Simulation summary

Crystal  Symmetry  Case  Functional  Remark  Result
C2H5N3O3  #9  at 1 GPa  HISS  doubtful  hole mass (harmonic mean over directions) 3.279 m_e
Cs2ZrClBr5  #107  -  HSE06 hybrid DFT  doubtful  hole mass (harmonic mean over directions) 1.459 m_e
Rb2GeSe2O8  R-3m  -  DFT (PBEsol)  -  hole mass (harmonic mean over directions) 2.313 m_e; shear modulus (Hill average) 21.74 GPa; Young's modulus (Hill average) 56.03 GPa; elastic constant C11 76.40 GPa; elastic constant C12 30.18 GPa
CdIn4P4S  R3m  -1% biaxial strain in the (0001) plane  PBEsol+D3  -  hole mass (harmonic mean over directions) 0.160 m_e
Sr2HfZrF12  #21  in the Ba2HfZrF12 lattice  r2SCAN meta-GGA  doubtful  hole mass (harmonic mean over directions) 3.107 m_e
C4Cl6Ge2O4Ru  #14  at 4 GPa  r2SCAN+rVV10  doubtful  hole mass (harmonic mean over directions) 3.096 m_e
Bi2Si3O9  #176  at 6 GPa  r2SCAN meta-GGA  -  hole mass (harmonic mean over directions) 1.389 m_e
ScAgS2O8  #12  -  TASK  doubtful  hole mass (harmonic mean over directions) 3.522 m_e
PbZn2O3  Immm  -  DFT (PBEsol)  doubtful  hole mass (harmonic mean over directions) 0.896 m_e
MgCdSnPbS4  #82  -  DFT (PBEsol)  -  hole mass (harmonic mean over directions) 0.720 m_e
SiO2  #9  biaxial ε_∥ = +0.75%, (001) plane  r2SCAN meta-GGA  doubtful  hole mass (harmonic mean over directions) 2.245 m_e
AsNO  #9  in the PNO lattice  mTASK  -  hole mass (harmonic mean over directions) 1.683 m_e